Calculated properties

Calculations on the (110) facet of CrFeCoGa (F-43m, cubic) (4.0 Å slab) with PBEsol yield a density of states within about 0.2 eV of the Fermi energy of 1.207 states/eV per atom, a spin polarisation near the Fermi level of -1.86 % and a maximum site-projected spin moment of 0.589 μ_B.
Calculations on the (110) facet of HfTiTaPd (P4mm, tetragonal) (11.4 Å slab) with HISS yield a density of states within about 0.2 eV of the Fermi energy of 0.688 states/eV per atom.
Calculations on the (110) facet of Pd5CuIn4 (P4/mmm, tetragonal) (9.1 Å slab) with SOGGA (remark: doubtful) yield a density of states within about 0.2 eV of the Fermi energy of 0.474 states/eV per atom.
With HSE03, we obtain for the (10-10) surface of Mg5Bi (R32) (9.6 Å film) a density of states within about 0.2 eV of the Fermi energy of 0.443 states/eV per atom.